## interstitial H near the interface of pseudomorphic Ge on Si(001), 5.8 Å into the Ge from interface 1, bonded to 2 Ge at charge +1 and to 1 Ge at charge -1, E<sub>F</sub> at the Ge VBM, vs. H<sub>2</sub> molecules
HSE06 hybrid DFT results
remark: one site in one model; a charge may be bound only by the small cell; not checked against measurements
formation energy (charge 0): 2.03 eV